Computed values

Within TASK, substitutional N on an O site with added H near the amorphous Al2O3/amorphous InGaZn4O7 interface (6.4 Å deep in a-InGaZn4O7, measured from interface 1) (remark: one site in one model; one charge is only metastable; the glass itself may hold the carrier; includes a wider rearrangement of the stack; the same calculation in HSE06 missed its lab check) is found to have a Fermi level above the amorphous InGaZn4O7 VBM at which charge states +1 and 0 have equal formation energy of -0.23 eV.

Within hybrid DFT (HSE06), oxygen vacancy near the a-HfO2/a-InGaZn4O7 interface (1.0 Å deep in the a-HfO2 layer measured from interface 1, bonded to 2 Hf and 1 Zn) (remark: one site in one model; one charge is only metastable; the defect moves or rebonds away from this site; not converged with the cell's size; a charge may be bound only by the small cell; a lower structure may be missing; this method missed its lab check) is found to have a Fermi level above the amorphous InGaZn4O7 VBM at which charge states +2 and +1 have equal formation energy of 5.23 eV, a thermodynamic transition level (+2/+1), energy below the conduction band minimum of amorphous InGaZn4O7 of -2.75 eV, a Fermi level above the amorphous HfO2 VBM at which charge states +2 and +1 have equal formation energy of 4.96 eV and a thermodynamic transition level (+2/+1), energy below the conduction band minimum of amorphous HfO2 of 0.59 eV.